Simulation summary

r²SCAN+rVV10 run on Co₃GaSnS₂ (R-3m) finished: mass density = 7.08 g/cc, energy above the lowest-energy combination of other phases = 70 meV atom⁻¹, cohesive energy Ec = 4.27 eV/atom
r²SCAN run on Sb2Se3 (P-31m) finished: mass density = 3.54 g/cc, energy above the lowest-energy combination of other phases = 105 meV atom⁻¹, cohesive energy Ec = 2.72 eV/atom; vs expt.: Sb2Se3 (Pnma): density 5.81 g/cm³ (300 K), cohesive energy 2.82 eV per atom (heats of formation)
r²SCAN run on Hf₃Nb₂Ga₃ (P6₃/mcm) finished: mass density = 10.53 g/cc, energy above the lowest-energy combination of other phases = -59 meV atom⁻¹, cohesive energy Ec = 5.62 eV/atom, Fermi-level density of states = 0.36 per eV per atom
r²SCAN run on Pd2InAl (Fm-3m) finished: mass density = 9.27 g/cc, energy above the lowest-energy combination of other phases = 82 meV atom⁻¹, cohesive energy Ec = 4.22 eV/atom, Fermi-level density of states = 0.30 per eV per atom